{"formula": "scheelite-type YVO4", "sg": "I41/a", "xc": "r2SCAN+D3(BJ)", "mean electronic relative permittivity": 4.617, "long-wavelength refractive index (mean over directions)": 2.149, "birefringence (extraordinary less ordinary index)": -0.092, "observed": "YVO4 (tetragonal, I41/amd): refractive index = 2.1 (single crystal, average index), size of the birefringence = 0.23 (single crystal, at 589 nm)"}
{"formula": "Al2CO", "sg": "P-4m2", "xc": "DFT (PBEsol)", "remark": "doubtful", "mean electronic relative permittivity": 5.676, "long-wavelength refractive index (mean over directions)": 2.382, "observed": "Al2CO (hexagonal, P63mc): refractive index = 2.16 (at 589 nm, along c)"}
{"formula": "Cs2ThI4Br2", "sg": "C2/m", "xc": "DFT (r2SCAN)", "mean electronic relative permittivity": 3.264, "long-wavelength refractive index (mean over directions)": 1.807}
{"formula": "orthorhombic GaB4N3P2", "sg": "Imm2, #44", "xc": "DFT (PBEsol)", "remark": "doubtful", "mean electronic relative permittivity": 7.957, "mean lattice thermal conductivity at 300 K [W/(m K)]": 7.822, "mean lattice thermal conductivity at 300 K with a single isotope of each element [W/(m K)]": 7.983, "long-wavelength refractive index (mean over directions)": 2.821}
{"formula": "monoclinic AlGa4As3N2", "sg": "C2, #5", "xc": "AK13", "remark": "doubtful", "mean electronic relative permittivity": 8.838, "long-wavelength refractive index (mean over directions)": 2.973}
{"formula": "tetragonal Cu2SrSiS4", "sg": "I-42m, #121", "case": "+3.6% biaxial (001) strain at constant perpendicular cell length", "xc": "SOGGA", "mean electronic relative permittivity": 7.073, "long-wavelength refractive index (mean over directions)": 2.660}
{"formula": "monoclinic Ga3AlP2Sb2", "sg": "C2, #5", "case": "-3% biaxial (100) strain at constant perpendicular cell length", "xc": "DFT (PBEsol)", "remark": "doubtful", "mean electronic relative permittivity": 12.65, "long-wavelength refractive index (mean over directions)": 3.557}
{"formula": "TlO3Br", "sg": "R3m", "xc": "DFT (r2SCAN)", "mean electronic relative permittivity": 3.643, "long-wavelength refractive index (mean over directions)": 1.909, "birefringence (extraordinary less ordinary index)": -0.170}
{"formula": "RbLiMgSe2", "sg": "I-4m2", "xc": "r2SCAN+D3(BJ)-ATM", "mean electronic relative permittivity": 3.893, "long-wavelength refractive index (mean over directions)": 1.973, "birefringence (extraordinary less ordinary index)": -0.074}
{"formula": "GaAl4P5", "sg": "I-4", "xc": "r2SCAN+D3(BJ)", "mean electronic relative permittivity": 7.702, "long-wavelength refractive index (mean over directions)": 2.775, "birefringence (extraordinary less ordinary index)": -0.001}
{"formula": "rocksalt calcium telluride", "case": "pressure: 1.5 GPa", "xc": "DFT (LDA)", "mean electronic relative permittivity": 6.956, "long-wavelength refractive index (mean over directions)": 2.638, "birefringence (extraordinary less ordinary index)": 0.000}
{"formula": "LiInO2", "sg": "I-42d", "xc": "DFT (PBEsol)", "mean electronic relative permittivity": 4.137, "long-wavelength refractive index (mean over directions)": 2.034, "birefringence (extraordinary less ordinary index)": 0.042}
{"formula": "SrS3", "sg": "Aea2", "xc": "DFT (PBEsol)", "remark": "doubtful", "mean electronic relative permittivity": 5.888, "long-wavelength refractive index (mean over directions)": 2.426}
{"formula": "monoclinic SnMgP2O8", "sg": "C2/m, #12", "case": "ε_biax = -0.5% in the (100) plane", "xc": "r2SCAN+D3(BJ)", "mean electronic relative permittivity": 2.890, "long-wavelength refractive index (mean over directions)": 1.700}
{"formula": "rhombohedral Zn2HgBeS4", "sg": "R3m, #160", "xc": "DFT (r2SCAN)", "mean electronic relative permittivity": 6.011, "long-wavelength refractive index (mean over directions)": 2.452}
{"formula": "cubic K2CsP", "sg": "Fm-3m, #225", "xc": "DFT (PBEsol)", "remark": "doubtful", "mean electronic relative permittivity": 7.067, "long-wavelength refractive index (mean over directions)": 2.659}
{"formula": "orthorhombic Li2Na2K4TeSe3", "sg": "Fmm2, #42", "xc": "r2SCAN+D4", "mean electronic relative permittivity": 3.702, "long-wavelength refractive index (mean over directions)": 1.924}
{"formula": "orthorhombic Cd4MgSSe4", "sg": "Imm2, #44", "xc": "r2SCAN+D4", "mean electronic relative permittivity": 5.815, "long-wavelength refractive index (mean over directions)": 2.412}
{"formula": "Zn2Si2SbAs3", "sg": "C2", "xc": "DFT (r2SCAN)", "remark": "doubtful", "mean electronic relative permittivity": 12.07, "long-wavelength refractive index (mean over directions)": 3.475}
{"formula": "SrCuYSe3", "sg": "P21/m", "xc": "DFT (PBEsol)", "remark": "doubtful", "mean electronic relative permittivity": 7.548, "mean lattice thermal conductivity at 300 K [W/(m K)]": 2.079, "mean lattice thermal conductivity at 300 K with a single isotope of each element [W/(m K)]": 2.094, "long-wavelength refractive index (mean over directions)": 2.747}
{"formula": "Ca4N2HI", "sg": "R-3m", "xc": "HLE16", "mean electronic relative permittivity": 4.674, "long-wavelength refractive index (mean over directions)": 2.162, "birefringence (extraordinary less ordinary index)": -0.105}
{"formula": "monoclinic AcLi2BSe3S", "sg": "Cm, #8", "xc": "DFT (r2SCAN)", "mean electronic relative permittivity": 5.806, "long-wavelength refractive index (mean over directions)": 2.410}
{"formula": "BaPbS2", "sg": "Pm", "xc": "DFT (PBEsol)", "remark": "doubtful", "mean electronic relative permittivity": 8.467, "mean lattice thermal conductivity at 300 K [W/(m K)]": 1.709, "mean lattice thermal conductivity at 300 K with a single isotope of each element [W/(m K)]": 1.714, "long-wavelength refractive index (mean over directions)": 2.910}
{"formula": "ScInN2", "sg": "P4/nmm", "xc": "SOGGA11", "remark": "doubtful", "mean electronic relative permittivity": 8.542, "long-wavelength refractive index (mean over directions)": 2.923}